Simulation summary

Calculations on tetragonal InTi2W (P4/mmm, tetragonal) with PET-OMat-S (machine-learned potential) yield a lowest zone-center optical phonon frequency (negative if imaginary) of 115.4 cm⁻¹.
With DFT (r2SCAN), we obtain for In2AlGaP3As (Cm) (+1% biaxial strain in the (010) plane, other dimensions held) a lowest zone-center optical phonon frequency (negative if imaginary) of 69.29 cm⁻¹.